Computed values

According to r2SCAN+rVV10, S substituting for I (next to 2 Ca and 1 Sr) in a sheet of Sr2CaI6 (1 out of 18) has an electron affinity of 5.41 eV.
According to HSE, a neutral missing Se atom (site 1 of 2) in a sheet of ReSeTe (36-atom host supercell) has a computed widest gap near the Fermi level of 0.893 eV and a computed gap between filled and empty levels of 0.893 eV.
At the PBEsol+DMFT level, the (110) surface of CoPt4 in I4/m (8.6 Å film) shows a largest lasting moment of a d shell in the paramagnet of 1.618 μB and a largest instantaneous moment of a d shell of 1.919 μB.
According to r²SCAN, a neutral Ga-on-Ag antisite in Sc2AgGa in Fm-3m (32-atom cell, from the pure elements) has a defect formation energy of -0.54 eV.
At the r2SCAN+D3(BJ) level, In substituting for Sn (site 1 of 2) in Ta2Sn3Se10 in P-1, no. 2 (1 out of 6) shows a lattice constant a of 3.690 Å, a lattice constant b of 7.225 Å, a lattice constant c of 14.45 Å, a mean distance from the doped site to its 6 nearest neighbours of 2.744 Å and a change in volume per atom of 0.158 %.
At the r²SCAN level, an ultrathin sheet of ordered MoSe1.5Te0.5 (remark: doubtful) shows an ionization potential of 5.64 eV.
At the r2SCAN+rVV10 level, Sb substituting for Al in CsCl-type RhAl (1 out of 16) shows a substitution energy of 3.27 eV.
At the r²SCAN level, Au substituting for Mg (8-fold site) in ordered Mg0.625Zn0.375 in P6_3/mcm, no. 193 (1 out of 20) shows a density of states within about 0.4 eV of the Fermi level of 0.308 states/eV per atom.